Calculated properties

Calculations on an erbium atom occupying a carbon lattice site in 4H-carborundum (lattice site of multiplicity 2 and Wyckoff letter a, bonded to 4 Si, bond lengths averaging 1.89 Å) with r²SCAN yield a closest erbium–carbon distance, charge state +5 of 2.46 Å, a displacement of Er from the lattice site in charge state +5 of 1.03 Å, a closest erbium–carbon distance, charge state +4 of 2.46 Å, a displacement of Er from the lattice site in charge state +4 of 1.03 Å, a closest erbium–silicon distance, charge state +3 of 2.33 Å and a displacement of Er from the lattice site in charge state +3 of 1.02 Å.